Simulation summary

- alpha-alumina, ruthenium on the aluminum site (Ru(Al)), charge +2, spin 3/2, about C3 symmetry, nucleus: Al with 6 O at 1.80 to 2.06 Å, 2.88 Å from the atom with the most spin, mean of 3 alike: PBEsol on HSE06 geometries (remark: the isotropic part lacks core polarization) ²⁷Al isotropic hyperfine coupling constant 5.73 MHz, ²⁷Al dipolar hyperfine coupling b (A∥ = a_iso + 2b) 1.00 MHz